| formula | case | method | remark | resistance relative to a 1 nm-lined Cu line at a trench width of 10 nm | resistance relative to a 1 nm-lined Cu line at a trench width of 20 nm | resistance relative to a 1 nm-lined Cu line at a trench width of 50 nm |
|---|---|---|---|---|---|---|
| CsCl-structured polycrystalline NiAl metallization line with a 1 nm insulating liner | AR = 2 (depth/width), T = 295 K, fully diffuse walls (p = 0), grain size equal to line width | r2SCAN + a Boltzmann-Landauer line model | not checked against measurements; some of the line model's inputs missed their lab checks; the comparison may favor copper; the grain boundaries' resistance may not be converged; the grain boundaries' resistance may depend on the cell | 2.27 | 2.44 | 2.72 |